First-principles data

[binary-encounter-Bethe (BEB) theory on G0W0 levels//ωB97X-D3(BJ)] gaseous PtCl3, name: platinum trichloride (remark: not checked against measurements): rate coefficient for ionization by electron impact (Maxwell–Boltzmann distribution, k_BT_e = 2 eV) = 3.3e-16 m³/s, rate coefficient for ionization by electron impact (Maxwell–Boltzmann distribution, k_BT_e = 3 eV) = 3.1e-15 m³/s, rate coefficient for ionization by electron impact (Maxwell–Boltzmann distribution, k_BT_e = 5 eV) = 2.2e-14 m³/s, rate coefficient for ionization by electron impact (Maxwell–Boltzmann distribution, k_BT_e = 10 eV) = 1.1e-13 m³/s